First-principles data

Si: the Si(001) surface with 2 As and 4 H added, structure 243c1c | PBEsol | relative energy (starting structure = 0): -1.85 eV